Simulation summary

formula; symmetry; case; theory; remark; result; experiment
oxygen vacancy with 2 incorporated fluorine atoms near the interface of monoclinic HfO2(001) on amorphous SiO2; -; distance from interface 1 into the amorphous SiO2: 2.0 Å; DFT-r2SCAN; "one site in one model; a nearby site is lower; a lower state of another sort isn't counted; not checked against measurements"; binding energy (positive if bound) relative to 2 separate atoms of interstitial F 4.7 Å into the amorphous SiO2 (Fermi level at the CBM of monoclinic HfO2) 2.26 eV; -
*Si3H8 decomposition to *SiH3SiH2 + *SiH3 over the Si-terminated (111) facet of CoSi2 already covered by 9.0 Cl adatoms per nm²; -; lateral cell area: 1.12 nm²; optB88-vdW//rev-vdW-DF2; "the same calculation in rev-vdW-DF2 missed its lab check on clean surfaces' barriers; the layer rearranges into a higher form than its reference, and a lower one may exist; an adsorbed state may be short-lived; the surface itself rearranges; may include a further rebuilding of the surface; only an estimate, as no saddle converged"; reverse activation barrier from the separately adsorbed products 0.87 eV; -
clean NiSi(010) (Pnma setting, b the shortest axis); -; "surface Si atom (bonded to 4 Ni and Si, and to C of the adsorbate; level with the adsorbate-free surface's top heavy atom) beside intact adsorbed Ru(EtCp)2, coverage 0.44 × 10¹⁴ cm⁻²"; PBEsol ΔSCF on r2SCAN+rVV10 geometries; "its lab check passed, but had no case like this; the thin slab distorts; the surface is metastable, as it has a lower form; partly dissociated, with a bond stretched by over 18%"; "BE(Si 2p3/2) relative to the Fermi edge with single-line experimental calibration 99.64 eV; Si 2p3/2 binding energy shift relative to the substrate peak -0.13 eV"; -
ferroelectric orthorhombic hafnia; -; N dopant on an O site complexed with a N dopant on an O site, charge state +3, on 3-fold and 4-fold coordinated O sites, C1 symmetry; PBEsol at r2SCAN's lattice; -; N–N bond length at the defect 1.181 angstrom; -
Si(110), with one F on each top Si atom; -; etch step F2(g) → F (on the site's neighbour Si) + F (on the site's own Si), with the surface's Si-Si parted (the first reaction of F2 near the Si-Si back bond of (*Si)(*SiF)2SiF), 1.25 nm² cell; HSE06-D3(BJ)//r2SCAN+rVV10; not checked against measurements; "adsorption energy of the pre-reaction complex (negative if exothermic) -0.04 eV; reaction energy from separated reactants to product -6.66 eV"; -
hexagonal lanthana; -; C dopant on an O site, N↑ − N↓ equivalent to 1 μB at q = +5 and 0 μB at q = +4, higher-lying local minimum at q = +4; DFT-HSE06; "one charge is never the lowest (negative U); an unsure charge correction; the host also self-traps holes; such values missed their lab check"; photoluminescence linewidth at 0 K for recombination of a valence-band hole with the defect in charge state +4 0.63 eV; -
cleavage of Si-O in Si(OH)3-OC(O)CH3 (cluster model for deposited SiO2) by anionic OH⁻, in water; -; plus 3 explicit H2O, etchant conc. 1 M, proceeding associatively; r2SCAN-D4/SMD//B3LYP-D4; this method missed its lab check; "ΔG‡(25 °C, largest rise from reactants or any earlier minimum) 49.8 kJ/mol; decadic logarithm of the Eyring–Polanyi rate per bond in s⁻¹ at 25 °C with etchant at 1 mol dm⁻³ 4.1"; -
nickel (221) surface; #225; vicinal to (111), no surface reconstruction; LDA on rescaled PBEsol geometries; not checked against measurements; vacuum work function 5.2 eV; Ni (Fm-3m): work function 5.15 eV (clean metal electrode)
4H-silicon carbide; -; Mg dopant on a Si site complexed with a Ga dopant on a Si site, 4H polytype, charge -1, Cs symmetry, local vibrational mode: the 3rd highest of 3, mostly of atoms other than the defect's Mg, in a phonon gap; DFT-r2SCAN; "its lab check passed, but had no case like this; the ground state's spin is unsure"; "harmonic vibrational wavenumber 650 1/cm; harmonic wavenumber ν̃ of the ²⁶Mg-labelled defect (²⁶Mg replacing ²⁴Mg) 649 1/cm"; -
β-gallium(III) oxide; -; Ga monovacancy complexed with a S dopant on an O site, Ga site with 4 O neighbours at a mean 1.84 Å and O site with 3 Ga neighbours at a mean 1.87 Å, magnetic moment 0 μ_B at q = +3 and 1 μ_B at q = +2; DFT-HSE06; "it has rearranged away from the named sites; the same atoms are lower as another defect; one charge is never the lowest (negative U); one vibration describes it poorly; the host also self-traps holes; from an extrapolated curve; such barriers missed their lab check, and real ones can be far lower"; nonradiative hole capture barrier in the Marcus approximation, charge state +2 before capture 0.44 eV; -
gaseous AsH2(vinyl); -; name: vinylarsine; binary-encounter-Bethe (BEB) theory on G0W0 levels//ωB97X-D3(BJ); not checked against measurements; "total electron-impact ionization cross section at 10 eV 0.0312 Å²; total electron-impact ionization cross section at 12 eV 0.635 Å²; total electron-impact ionization cross section at 15 eV 2.06 Å²; total electron-impact ionization cross section at 20 eV 4.46 Å²; total electron-impact ionization cross section at 30 eV 7.74 Å²; total electron-impact ionization cross section at 50 eV 9.96 Å²"; -
wurtzite aluminum nitride; #186; Ti dopant on an Al site complexed with a Ge dopant on an Al site, charge +1, spin 1/2, about Cs symmetry, nucleus: Al with 4 N at 1.85 to 1.94 Å, 3.19 Å from the atom with the most spin, mean of 2 alike; PBEsol on HSE06 geometries; the isotropic part lacks core polarization; "²⁷Al isotropic hyperfine coupling constant 7.03 MHz; ²⁷Al anisotropic hyperfine constant b (A∥ = a + 2b) 0.64 MHz"; -
a-InGaO (In:Ga = 3:1); -; O atom (neighbours Ga at 1.93 Å (which has 4 O), In at 2.11 Å (5 O), In at 2.21 Å (6 O), In at 2.24 Å (6 O)), melt-quench model no. 5, without defects; DFT-r2SCAN; "not checked against measurements; a learned potential made the glass"; initial-state oxygen 1s core-electron binding energy minus its mean value in the film without defects 0.73 eV; -
a-InGaO (In:Ga = 2:1); -; "In atom (bonded to 6 O; 3.32 Å from the defect) at interstitial H (charge -1; as a hydroxyl; nearest metals In at 2.5 Å, Ga at 2.6 Å, In at 2.6 Å, In at 2.7 Å and In at 3.3 Å)"; DFT-r2SCAN; "such values missed their lab check, which had only other elements; a learned potential made the glass; metals trap two of the electrons, and in HSE06 such forms are almost never as stable as charge +1"; "¹¹⁵In NQCC (C_Q) 114 MHz; EFG asymmetry parameter η 0.33"; -
SiH3Cl adsorbed on the Si-terminated NbSi2(10-12) surface precovered with 13.7 Si atoms/nm²; -; lateral cell area: 1.53 nm²; rev-vdW-DF2; the layer has a lower arrangement that the search missed; "length of the Si–H bond in the adsorbed state 1.49 angstrom; length of the Si–Cl bond in the adsorbed state 2.08 angstrom"; -
amorphous In-Ga-Zn oxide (In:Ga:Zn = 3:2:1); -; "Ga atom (bonded to 5 O; 3.91 Å from the defect) at an O vacancy holding two H (charge +2; as one H on metal and a hydroxyl; the missing O was bonded to 2 In and 2 Ga; nearest metals Ga at 1.7 Å, In at 2.3 Å, In at 2.4 Å, Ga at 2.6 Å and In at 3.5 Å)"; HSE06 on r2SCAN geometries; "such values missed their lab check; a learned potential made the glass"; ⁷¹Ga QCC (C_Q) -11.4 MHz; -
Cl/Ge(001)-(2×1); -; "reaction SiH4(g) + Cl* → SiH3* + HCl(g) (exchange with a surface group; the two bonds swap partners) at a surface Sn atom next to Ge, lateral cell area of 2.56 nm²"; transition-state theory on HSE06-D3(BJ)//r2SCAN+rVV10; not checked against measurements; "lg(r/s⁻¹) per free surface site, gas → TS, 1 Torr, 300 °C -9.1; lg(r/s⁻¹) per free surface site, gas → TS, 1 Torr, 400 °C -7.3; lg(r/s⁻¹) per free surface site, gas → TS, 1 Torr, 500 °C -5.9; log10[k(300 °C)/s⁻¹], starting from the adsorbed state -1.4; log10[k(400 °C)/s⁻¹], starting from the adsorbed state 0.7"; -
HfO2/SiO2 on s-Si0.75Ge0.25(001) (pseudomorphic to Si); -; "Ge atom (bonded to 1 B at 2.08 Å, 2 Si at 2.38 to 2.40 Å and 1 Ge at 2.43 Å; bonded to the added B; 1.7 Å into the Si0.75Ge0.25 from the Si0.75Ge0.25/SiO2 interface at the channel's lower face) at a Si dangling bond (backed by two Ge and one O) with B in place of the Si (charge 0; 0.9 Å into the Si0.75Ge0.25 from the Si0.75Ge0.25/SiO2 interface at the channel's lower face) in a stack"; DFT-HSE06; "one small model of the interface; the alloy is an ordered stand-in"; IAO atomic charge of germanium in the electronic ground state -0.06 e; -
NO on Al/Cu-terminated η2-CuAl(001) (axis setting b < c < a); -; -; RPBE//rev-vdW-DF2; the same calculation in rev-vdW-DF2 missed its lab check on binding energies; "harmonic free energy of adsorption at 10 Pa and 200 °C -0.54 eV; harmonic free energy of adsorption at 10 Pa and 300 °C -0.29 eV; harmonic free energy of adsorption at 10 Pa and 400 °C -0.03 eV"; -
B substituting for Ni in amorphous Ni50Ta50; -; average over sites; RPBE on r2SCAN geometries; "not checked against measurements; a learned potential made the glass; only 2 sites gave a value; sites were chosen for an easy hop of the host's atom"; "solute–vacancy binding energy for an adjacent Ni vacancy (positive = attraction) 0.40 eV; Em into a neighbouring V_Ni 1.25 eV"; -
In impurity at the coincidence interface of (110)-oriented Mo and (0001)-oriented Ru; -; solute on the most open Mo site, 1.05 nm² per solute atom, 15:16 surface-cell match, 24.7° rotation, Ru strain 3% and 0.9%; DFT-r2SCAN; "not checked against measurements; an idealized interface, with no sites tried inside the Ru"; solute segregation energy, referenced to a substitutional site in bulk Mo (negative values favour segregation) -0.40 eV; -
amorphous SiO2 with an OH coverage of 4.1 nm⁻²; -; etch step (*O)2SiF(OH) + HF(g) + NH3(g) → (*O)2SiF2 + H2O(g) + NH3(g) (HF replacing OH, with NH3 as the proton's relay), starting geometry around one Si atom: Si-F bond of 1.59 Å, Si-O bonds of 1.59, 1.61 and 1.63 Å, in a cell of 1.45 nm²; ωB97M-V//r2SCAN+rVV10; "not checked against measurements; one patch of a glass that a learned potential made; one site of one small amorphous model; the reference surface relaxed to a lower form; the surface is metastable, as it has a lower form"; ΔE_rxn (separated reactants → separated products) -0.27 eV; -
clean InN(000-1) with a 2×2 In-adatom reconstruction; -; "reaction N2H4(g) → NH2* + NH2* (dissociative adsorption; NH2 goes to the In adatom and NH2 to the N rest atom) at an adatom and the nearest rest atom (bare In and bare N), lateral cell area of 1.30 nm²"; transition-state theory on r2SCAN+rVV10; this method missed its lab check on barriers; "lg(r/s⁻¹) per free surface site, gas → TS, 1 Torr, 400 °C 4.3; lg(r/s⁻¹) per free surface site, gas → TS, 1 Torr, 550 °C 4.1; lg(r/s⁻¹) per free surface site, gas → TS, 1 Torr, 700 °C 3.9; log10[k(400 °C)/s⁻¹], starting from the adsorbed state 4.8; log10[k(550 °C)/s⁻¹], starting from the adsorbed state 6.4; log10[k(700 °C)/s⁻¹], starting from the adsorbed state 7.6"; -
hydrogenated amorphous silicon carbonitride (SiCN:H) with 21% H (modelled as Si46N32C26H28); -; reaction Si-C + H2 → Si-H + H-C of one molecule with one Si-C bond, mean over 3 typical bonds; rev-vdW-DF2 on r2SCAN+rVV10 geometries; "the same calculation in r2SCAN+rVV10 missed its lab check on reaction energies; the glass is a bond-switching model; this glass's gap and easiest reactions may be those of defects"; net reaction energy E_rxn (reference: molecule in vacuum and empty glass matrix, negative values favorable) 1.66 eV; -